First-principles data

formula  space group  theory  remark  energy of mixing from Ag2FeSnSe4 and Ag2FeSnS4 in the Pmn21 structure [meV/atom]
Ag2FeSnSe2S2  Pc  r²SCAN  not the ground state; doubtful: it includes the strain energy of another functional's geometry  0.980